Calculated properties

| compound | symmetry | case | theory | remark | result |
|---|---|---|---|---|---|
| C15 TaV2 | - | - | PBEsol+DMFT | - | max. long-lived d moment (PM state) 0.225 μ_B; maximum instantaneous local moment of a d shell 1.869 μ_B |
| tetragonal FePt2Ga | I4/mmm | - | PBEsol+DMFT | - | max. long-lived d moment (PM state) 2.684 μ_B; maximum instantaneous local moment of a d shell 2.843 μ_B |
| tetragonal Co2CuAl2 | I4/mmm | - | PBEsol+DMFT | - | max. long-lived d moment (PM state) 0.560 μ_B; maximum instantaneous local moment of a d shell 1.462 μ_B |
| Mn2GaGe | I4mm | (100) surface, 5.4 Å film | PBEsol+DMFT | - | max. long-lived d moment (PM state) 3.051 μ_B; maximum instantaneous local moment of a d shell 3.335 μ_B |
| Hf6TiN7 | R-3m | - | PBEsol+DMFT | - | max. long-lived d moment (PM state) 0.095 μ_B; maximum instantaneous local moment of a d shell 1.429 μ_B |
| rhombohedral Mg4RhAu2Ag | R-3m | Sn_{Mg} defect (next to 3 Ag, 4 Au, 6 Mg and 1 Rh), 1/16 substitution | PBEsol+DMFT | - | max. long-lived d moment (PM state) 0.034 μ_B; maximum instantaneous local moment of a d shell 0.957 μ_B |
| tetragonal Ni4Cu5(110) surface | I4/mmm | t_film = 10.5 Å | PBEsol+DMFT | - | max. long-lived d moment (PM state) 0.687 μ_B; maximum instantaneous local moment of a d shell 1.018 μ_B; quasiparticle mass enhancement 1/Z 4.289 |
| orthorhombic Zr2PtPdAl2 | Amm2 | - | PBEsol+DMFT | - | max. long-lived d moment (PM state) 0.016 μ_B; maximum instantaneous local moment of a d shell 0.774 μ_B; quasiparticle mass enhancement 1/Z 1.003 |
| monoclinic TiCr2TeS5 | Cm | - | PBEsol+DMFT | - | max. long-lived d moment (PM state) 2.768 μ_B; maximum instantaneous local moment of a d shell 3.096 μ_B |
| trigonal CoAg | P-3m1 | Fe_{Co} defect (3-fold site), Fe doping level: 25% | PBEsol+DMFT | - | max. long-lived d moment (PM state) 2.354 μ_B; maximum instantaneous local moment of a d shell 2.652 μ_B |
| tetragonal SrRhNiSb2 | P4/nmm | - | PBEsol+DMFT | - | max. long-lived d moment (PM state) 0.130 μ_B; maximum instantaneous local moment of a d shell 1.133 μ_B; quasiparticle mass enhancement 1/Z 1.172 |
| tetragonal BaNb4O6 | P4/mmm | - | PBEsol+DMFT | - | max. long-lived d moment (PM state) 0.133 μ_B; maximum instantaneous local moment of a d shell 1.545 μ_B |
| tetragonal Ti2FeIr | P4/mmm | Mn_{Fe} defect, 1/8 substitution | PBEsol+DMFT | - | max. long-lived d moment (PM state) 0.703 μ_B; maximum instantaneous local moment of a d shell 1.797 μ_B |
| orthorhombic PdSn5 | Fmmm | Ga_{Sn} defect (site 1 of 3), 1/20 substitution | PBEsol+DMFT | - | max. long-lived d moment (PM state) 0.000 μ_B; maximum instantaneous local moment of a d shell 0.714 μ_B |
| tetragonal VCr2(001) surface | I4/mmm | t_film = 17.2 Å | PBEsol+DMFT | - | max. long-lived d moment (PM state) 2.183 μ_B; maximum instantaneous local moment of a d shell 2.944 μ_B |
| CrIr2 | - | (001)-oriented slab, approximately 8 Å in thickness, {0001}-oriented with respect to the parent hexagonal axes | PBEsol+DMFT | - | max. long-lived d moment (PM state) 1.293 μ_B; maximum instantaneous local moment of a d shell 2.487 μ_B; quasiparticle mass enhancement 1/Z 1.523 |
| orthorhombic VOF3 | Cmc21 | - | PBEsol+DMFT | - | max. long-lived d moment (PM state) 0.000 μ_B; maximum instantaneous local moment of a d shell 1.387 μ_B |
| tetragonal Pd8Al | I4/mmm | - | PBEsol+DMFT | - | max. long-lived d moment (PM state) 0.077 μ_B; maximum instantaneous local moment of a d shell 0.701 μ_B; quasiparticle mass enhancement 1/Z 1.151 |
| tetragonal Fe5Co | P4/mmm | - | PBEsol+DMFT | - | max. long-lived d moment (PM state) 1.975 μ_B; maximum instantaneous local moment of a d shell 2.432 μ_B |
| cubic Mn23C6 | Fm-3m | Fe_{Mn} defect (3-fold site), 1/23 substitution | PBEsol+DMFT | - | max. long-lived d moment (PM state) 1.080 μ_B; maximum instantaneous local moment of a d shell 2.299 μ_B |
| rhombohedral ZnMn3O7 | R-3 | Ag_{Zn} defect, 1/4 substitution | PBEsol+DMFT | not the ground state | max. long-lived d moment (PM state) 2.936 μ_B; maximum instantaneous local moment of a d shell 3.140 μ_B |
| rhombohedral CuFeSb | R-3m | Co_{Fe} defect, 1/8 substitution | PBEsol+DMFT | - | max. long-lived d moment (PM state) 1.077 μ_B; maximum instantaneous local moment of a d shell 2.004 μ_B |
| rhombohedral CrTi2ZrN4 | R3m | - | PBEsol+DMFT | - | max. long-lived d moment (PM state) 1.913 μ_B; maximum instantaneous local moment of a d shell 2.446 μ_B |
| body-centered cubic V | - | - | PBEsol+DMFT | - | max. long-lived d moment (PM state) 0.347 μ_B; maximum instantaneous local moment of a d shell 1.931 μ_B |